| Compound | Symmetry | System | Functional | Mean atomic volume [Å³ per atom] |
|---|---|---|---|---|
| CaBi2Pb | P4/mmm | ε_[100] = -0.5%, uniaxial | LDA | 28.5 |